Computed values

Ga2AlBP4 (No. 8) by PBEsol -> average distance between Ga and its 4 nearest neighbours 2.315 Å
PbAlGaO4 (No. 9) by PBEsol -> average distance between Ga and its 4 nearest neighbours 1.844 Å, average distance between Al and its 4 nearest neighbours 1.768 Å
ordered Al0.25Ga0.75As (No. 8) by LDA -> average distance between Ga and its 4 nearest neighbours 2.440 Å, average distance between Al and its 4 nearest neighbours 2.436 Å
In3Ga3AsSb5 (No. 8) by r2SCAN -> average distance between Ga and its 4 nearest neighbours 2.651 Å, average distance between In and its 4 nearest neighbours 2.784 Å
InGa4P2Sb3 (Imm2) by r2SCAN -> average distance between Ga and its 4 nearest neighbours 2.557 Å
ordered Al0.8Ga0.2As0.2Sb0.8 (No. 8) by r2SCAN -> average distance between Ga and its 4 nearest neighbours 2.603 Å, average distance between Al and its 4 nearest neighbours 2.641 Å
ordered In0.5AlGa0.5O3 (No. 8) by PBEsol -> average distance between Ga and its 4 nearest neighbours 1.995 Å, average distance between Al and its 4 nearest neighbours 1.785 Å
In3GaAl4P6As2 (Cm) by PBE -> average distance between Ga and its 4 nearest neighbours 2.456 Å, average distance between In and its 4 nearest neighbours 2.567 Å
InGa2AsP2 (No. 9) by r2SCAN -> average distance between Ga and its 4 nearest neighbours 2.399 Å, average distance between In and its 4 nearest neighbours 2.575 Å
In3Al2GaN6 (No. 8) by PBEsol -> average distance between Ga and its 4 nearest neighbours 2.011 Å, average distance between Al and its 4 nearest neighbours 1.947 Å
In2GaAl3P6 (No. 8) by PBE -> average distance between Ga and its 4 nearest neighbours 2.379 Å, average distance between In and its 4 nearest neighbours 2.541 Å
InGaAl4N6 (No. 8) by PBEsol -> average distance between Ga and its 4 nearest neighbours 1.973 Å, average distance between In and its 4 nearest neighbours 2.107 Å
AlGa5As4Sb2 (No. 1) by r2SCAN -> average distance between Ga and its 4 nearest neighbours 2.525 Å
ordered Al0.5Ga1.5CO (No. 6) by PBE+D3(BJ) -> average distance between Ga and its 4 nearest neighbours 2.031 Å, average distance between Al and its 4 nearest neighbours 1.928 Å
InGa3AlP4As (Cm) by r2SCAN -> average distance between Ga and its 4 nearest neighbours 2.387 Å, average distance between In and its 4 nearest neighbours 2.546 Å